Simulation summary

According to transition-state theory on r2SCAN+rVV10, one H2O molecule in amorphous SiBCN with 8 at.% H (Si28B24N54C8H10 model) (at one cell's bottleneck, centred 2.17 Å from the nearest atom of the undisturbed glass, closest contact O to H 2.06 Å) (remark: not checked against measurements; the glass is a bond-switching model; for the intact gas, which may also react with the glass; what the saddle joins is unconfirmed; the barrier is only a lower bound for its path; uncertain by an order of magnitude or more; a real film may be far more permeable) has a log_10 of the 200 °C dilute-gas permeability through that cell, expressed in mol s⁻¹ m⁻¹ Pa⁻¹ of -19.5 and a log_10 of the 400 °C dilute-gas permeability through that cell, expressed in mol s⁻¹ m⁻¹ Pa⁻¹ of -18.2.

At the transition-state theory on rev-vdW-DF2 on r2SCAN+rVV10 geometries level, one HCl molecule in hydrogenated a-SiCN containing 39 atom % H (Si36N22C28H54 supercell) (remark: not checked against measurements; the glass is a bond-switching model; for the intact gas, which may also react with the glass; uncertain by an order of magnitude or more; a real film may be far more permeable; in some cells what the saddle joins is unconfirmed, or the top is approximate, as no saddle converged, or the gas reacts beyond the saddle, or one of the path's saddles is unconfirmed, so the barrier may be too low) shows a log10 of the permeation coefficient in mol/(m·s·Pa) (low-pressure limit, 200 °C, median of 5 cells) of -23.5 and a log10 of the permeation coefficient in mol/(m·s·Pa) (low-pressure limit, 400 °C, median of 5 cells) of -20.9.

At the transition-state theory on r2SCAN+rVV10 level, one CO molecule in a-SiO2 with a low mass density (at one cell's bottleneck, in a ring of 9 Si and 9 O atoms, centred 2.88 Å from the nearest atom of the undisturbed glass, closest contact C to O 2.85 Å) (remark: not checked against measurements; the glass is a bond-switching model; uncertain by an order of magnitude or more; a real film may be far more permeable) shows a log_10 of the 25 °C dilute-gas permeability through that cell, expressed in mol s⁻¹ m⁻¹ Pa⁻¹ of -13.1, a log_10 of the 200 °C dilute-gas permeability through that cell, expressed in mol s⁻¹ m⁻¹ Pa⁻¹ of -13.7, a log_10 of the 400 °C dilute-gas permeability through that cell, expressed in mol s⁻¹ m⁻¹ Pa⁻¹ of -13.9 and a log_10 of the 900 °C dilute-gas permeability through that cell, expressed in mol s⁻¹ m⁻¹ Pa⁻¹ of -14.0.

At the transition-state theory on rev-vdW-DF2 on r2SCAN+rVV10 geometries level, one He atom in amorphous SiN:H network in which H makes up 20% of the atoms (Si44N62H26 cell) (remark: not checked against measurements; the glass is a bond-switching model; uncertain by an order of magnitude or more; a real film may be far more permeable) shows a log10 of the permeation coefficient in mol/(m·s·Pa) (low-pressure limit, 25 °C, median of 5 cells) of -26.1, a log10 of the permeation coefficient in mol/(m·s·Pa) (low-pressure limit, 200 °C, median of 5 cells) of -21.4 and a log10 of the permeation coefficient in mol/(m·s·Pa) (low-pressure limit, 400 °C, median of 5 cells) of -19.0.

At the transition-state theory on r2SCAN+rVV10 level, one H2 molecule in a-Si:H with 10 at.% H (H12Si108 model) (at one cell's bottleneck, in a ring of 12 Si atoms, centred 1.46 Å from the nearest atom of the undisturbed glass, closest contact H to H 1.70 Å) (remark: not checked against measurements; a learned potential made the glass; for the intact gas, which may also react with the glass; uncertain by an order of magnitude or more; a real film may be far more permeable) shows a log_10 of the 25 °C dilute-gas permeability through that cell, expressed in mol s⁻¹ m⁻¹ Pa⁻¹ of -32.0, a log_10 of the 200 °C dilute-gas permeability through that cell, expressed in mol s⁻¹ m⁻¹ Pa⁻¹ of -25.0 and a log_10 of the 400 °C dilute-gas permeability through that cell, expressed in mol s⁻¹ m⁻¹ Pa⁻¹ of -21.5.

At the transition-state theory on r2SCAN+rVV10 level, one CH4 molecule in phosphosilicate glass with one P to eight Si (modelled as Si32P4O74) (remark: not checked against measurements; the glass is a bond-switching model; uncertain by an order of magnitude or more; a real film may be far more permeable; in some cells the gas only turns or shifts at the saddle, or counted from a lower form of the glass, or one of the path's saddles is unconfirmed, so the barrier may be too low) shows a log10 of the permeation coefficient in mol/(m·s·Pa) (low-pressure limit, 25 °C, median of 5 cells) of -37.8, a log10 of the permeation coefficient in mol/(m·s·Pa) (low-pressure limit, 200 °C, median of 5 cells) of -29.6, a log10 of the permeation coefficient in mol/(m·s·Pa) (low-pressure limit, 400 °C, median of 5 cells) of -25.3 and a log10 of the permeation coefficient in mol/(m·s·Pa) (low-pressure limit, 900 °C, median of 5 cells) of -20.9.

According to transition-state theory on r2SCAN+rVV10, one He atom in carbon-doped oxide (SiCOH) with two CH3 for every three Si (amorphous Si27C18O45H54 model) (remark: not checked against measurements; the glass is a bond-switching model; uncertain by an order of magnitude or more; a real film may be far more permeable; in some cells the gas only turns or shifts at the saddle, or a lower path may be missing, or what the saddle joins is unconfirmed, or the barrier is only a lower bound for its path) has a log10 of the permeation coefficient in mol/(m·s·Pa) (low-pressure limit, 25 °C, median of 5 cells) of -14.3, a log10 of the permeation coefficient in mol/(m·s·Pa) (low-pressure limit, 200 °C, median of 5 cells) of -13.7 and a log10 of the permeation coefficient in mol/(m·s·Pa) (low-pressure limit, 400 °C, median of 5 cells) of -13.3.

At the transition-state theory on r2SCAN+rVV10 level, one CO2 molecule in borophosphosilicate glass with three B and two P to 14 Si (modelled as Si28B6P4O75) (at one cell's bottleneck, in a ring of 5 Si, 3 B, 1 P and 9 O atoms, centred 1.69 Å from the nearest atom of the undisturbed glass, closest contact C to O 2.37 Å) (remark: not checked against measurements; the glass is a bond-switching model; may hold only below about 10^4 Pa; uncertain by an order of magnitude or more; a real film may be far more permeable) shows a log_10 of the 25 °C dilute-gas permeability through that cell, expressed in mol s⁻¹ m⁻¹ Pa⁻¹ of -37.6.

According to transition-state theory on r2SCAN+rVV10, one CO molecule in amorphous silicon oxycarbide with 9% C and no H (modelled as Si42C10O64) (at one cell's bottleneck, in a ring of 7 Si and 7 O atoms, centred 2.31 Å from the nearest atom of the undisturbed glass, closest contact C to O 2.52 Å) (remark: not checked against measurements; the glass is a bond-switching model; for the intact gas, which may also react with the glass; uncertain by an order of magnitude or more; a real film may be far more permeable) has a log_10 of the 25 °C dilute-gas permeability through that cell, expressed in mol s⁻¹ m⁻¹ Pa⁻¹ of -27.7, a log_10 of the 200 °C dilute-gas permeability through that cell, expressed in mol s⁻¹ m⁻¹ Pa⁻¹ of -23.2, a log_10 of the 400 °C dilute-gas permeability through that cell, expressed in mol s⁻¹ m⁻¹ Pa⁻¹ of -20.9 and a log_10 of the 900 °C dilute-gas permeability through that cell, expressed in mol s⁻¹ m⁻¹ Pa⁻¹ of -18.5.

According to transition-state theory on r2SCAN+rVV10, one H2 molecule in amorphous SiO2 network averaging 1/6 OH group per Si atom (model stoichiometry Si36O75H6) (remark: not checked against measurements; the glass is a bond-switching model; uncertain by an order of magnitude or more; a real film may be far more permeable) has a log10 of the permeation coefficient in mol/(m·s·Pa) (low-pressure limit, 25 °C, median of 5 cells) of -20.0, a log10 of the permeation coefficient in mol/(m·s·Pa) (low-pressure limit, 200 °C, median of 5 cells) of -17.5 and a log10 of the permeation coefficient in mol/(m·s·Pa) (low-pressure limit, 400 °C, median of 5 cells) of -16.2.

At the transition-state theory on rev-vdW-DF2 on r2SCAN+rVV10 geometries level, one H2 molecule in amorphous SiOₓ with x = 1.5 (modelled as Si44O66) (remark: not checked against measurements; the glass is a bond-switching model; uncertain by an order of magnitude or more; a real film may be far more permeable) shows a log10 of the permeation coefficient in mol/(m·s·Pa) (low-pressure limit, 25 °C, median of 5 cells) of -20.2, a log10 of the permeation coefficient in mol/(m·s·Pa) (low-pressure limit, 200 °C, median of 5 cells) of -17.5, a log10 of the permeation coefficient in mol/(m·s·Pa) (low-pressure limit, 400 °C, median of 5 cells) of -16.1 and a log10 of the permeation coefficient in mol/(m·s·Pa) (low-pressure limit, 900 °C, median of 5 cells) of -14.6.

At the transition-state theory on r2SCAN+rVV10 level, one He atom in amorphous sp²-BN (remark: not checked against measurements; the glass is a bond-switching model; uncertain by an order of magnitude or more; a real film may be far more permeable) shows a log10 of the permeation coefficient in mol/(m·s·Pa) (low-pressure limit, 25 °C, median of 5 cells) of -31.6, a log10 of the permeation coefficient in mol/(m·s·Pa) (low-pressure limit, 200 °C, median of 5 cells) of -24.9 and a log10 of the permeation coefficient in mol/(m·s·Pa) (low-pressure limit, 400 °C, median of 5 cells) of -21.4.